DFT results

Ir (Fm-3m, cubic), (111) cleavage through a layer of interstitial O, Γ_O = 3.91 nm⁻² (1 per 4 primitive 2D cells), cell charge q = 0, cleaved between atomic planes spaced by 2.22 Å; PBEsol on rescaled r2SCAN geometries (remark: not checked against measurements); change in relaxed work of separation per O atom (bulk-to-surface segregation energy, negative if embrittling) -4.35 eV; relative change in relaxed W_sep vs. the pure crystal -51.6 %; relaxed W_sep (total for the two surfaces) 2.58 J m-2